DFT results

DFT (r2SCAN) gives Ag7Ga5 [C2/m] a plasma frequency of 6.06 eV, a rms Fermi velocity of 9.16 ×10⁵ m/s, a resistivity times mean free path of 13.0 ×10⁻¹⁶ Ω m², a lowest plasma frequency of 5.78 eV, a highest plasma frequency of 6.26 eV and a resistivity times mean free path along best axis of 12.0 ×10⁻¹⁶ Ω m².